First-principles data

Formula & Space group & System & Functional & Remark & Result \\
\hline
SiO$_{2}$/Si(001) (model 2) & - & regular Si-Si bond with added H and OH (charge 0; 0.6 Å into the Si from the interface; nearest its centre are Si at 0.7 Å, O at 1.3 Å and O at 1.4 Å) in a stack & PBEsol on HSE06 geometries & atoms' shifts narrowly missed their lab check; one small model of the interface & initial-state contribution to the defect-induced Si 2p binding-energy shift ΔE$_{B}$ of an individual atom 4.1 Å from the defect center (algebraically higher of 2 distinct shifts at that distance) 0.26 eV; change in initial-state O 1s binding energy caused by the defect at one atom 4.2 Å from its centre 0.05 eV; change in initial-state O 1s binding energy caused by the defect at one atom 4.4 Å from its centre -0.23 eV; defect-induced initial-state Si 2p binding-energy shift averaged over 2 atoms 4.7 Å from the defect center (lower-valued of 2 site types at that distance) -0.13 eV; initial-state contribution to the defect-induced Si 2p binding-energy shift ΔE$_{B}$ of an individual atom 4.7 Å from the defect center (algebraically higher of 2 distinct shifts at that distance) 0.20 eV; change in initial-state O 1s binding energy caused by the defect at one atom 4.8 Å from its centre -0.07 eV \\
gas-phase oxidative addition Rh(C2H4)2(acac) + NH3 → RhH(C2H4)2(acac)(NH2) & - & acac: acetylacetonate & ωB97X-D3(BJ) & - & N–H distance in the product (broken bond) 2.50 Å; N–H Mayer bond order in the product (broken bond) 0.00; Rh-N distance in the product (new bond) 2.00 Å; Mayer bond order between the newly bonded Rh and N atoms in the product 0.99; Rh-H distance in the product (new bond) 1.55 Å; Mayer bond order between the newly bonded Rh and H atoms in the product 0.73 \\
ZnO & P6$_{3}$mc, #186 & WZ, (0001)[2-1-10] shear loading, other σ$_{ij}$ = 0 & r2SCAN & - & normal strain ε$_{n}$ across the shear plane at γ = 21% 0.4 %; normal strain ε$_{n}$ across the shear plane at γ = 24.5% 0.4 %; normal strain ε$_{n}$ across the shear plane at γ = 26.7% 0.3 %; normal strain ε$_{n}$ across the shear plane at γ = 28% 0.3 %; normal strain ε$_{n}$ across the shear plane at γ = 29.8% 0.2 %; normal strain ε$_{n}$ across the shear plane at γ = 31.5% 0.1 % \\
baddeleyite-type HfO$_{2}$ & - & Lu$_\text{Hf}$-C$_\text{O}$, C1-symmetric defect at the 3-fold O site, q = +2 & HSE06 at r2SCAN's lattice & - & d$_{min}$(C–O) at the defect 1.363 Å \\
Si–O bond cleavage in Si(OSiH$_{3}$)(OH)$_{2}$-OSiH$_{3}$ (SiO$_{2}$ cluster model) by HF with acetic acid in aqueous solution & - & associative reaction path, 1 M etchant as a preformed complex, 3 added explicit waters & ωB97M-V/C-PCM//B3LYP-D4 & this method missed its lab check; in ωB97M-V/SMD it lies below a neighboring minimum, so is no barrier from that side & relative Gibbs energy of TS2 (hydrogen transfer, 25 °C, separated reactants as zero) 38.3 kJ mol⁻¹; free energy of the third transition state (Si-O bond breaking) with respect to the isolated reactants at 25 °C 34.3 kJ mol⁻¹ \\
the reaction Cu(acac)2* → Cu(CH3C(O)CHC(CH2)O)(acac)* + H* on Al-terminated θ-CuAl2(001) precovered with 5.5 CH3 per nm² & - & 1.83 nm² cell, acac: acetylacetonate & harmonic transition-state theory on r2SCAN+rVV10//rev-vdW-DF2 & the same calculation in rev-vdW-DF2 missed its lab check on clean surfaces' barriers; the surface itself rearranges; the layer rearranges into a higher form than its reference, and a lower one may exist; may be too fast, as any rise to the separated fragments isn't counted & log10 of the reactive sticking coefficient at 300 °C, neglecting site blocking by the layer 0.0 \\
NbI$_{5}$ + SiCl$_{3}$ → NbI$_{4}$ + SiCl$_{3}$I reaction with all species adsorbed on Si-terminated NbSi$_{2}$(10-12) & - & - & RPBE//rev-vdW-DF2 & this method puts whole depositions too far uphill; the surface itself rearranges & surface reaction energy ΔE, each adsorbate in its own cell -0.29 eV \\
α-cristobalite SiO$_{2}$(101) surface with 4.9 NH$_{2}$/nm² & - & reaction N-H* + AlMe3 → N-AlMe2* + CH4 (first ligand exchange), 1.63 nm² surface cell & transition-state theory on HSE06-D3(BJ)//r2SCAN+rVV10 with a CCSD(T) cluster correction & r2SCAN+rVV10 missed its lab check on barriers; the surface is metastable, as it has a lower form & base-10 logarithm of the forward reaction rate constant (s⁻¹) from the adsorbed complex at 100 °C -6.1; base-10 logarithm of the forward reaction rate constant (s⁻¹) from the adsorbed complex at 200 °C -2.3; base-10 logarithm of the forward reaction rate constant (s⁻¹) from the adsorbed complex at 300 °C 0.1; base-10 logarithm of the forward reaction rate constant (s⁻¹) from the adsorbed complex at 400 °C 1.9 \\